At the r2SCAN level, NiGd4Si3O13 (P6_3) shows a ρ_calc of 6.47 g cm⁻³, a decomposition energy (negative if stable) of 28 meV atom⁻¹ and a cohesive energy (E_coh) of 6.66 eV/atom.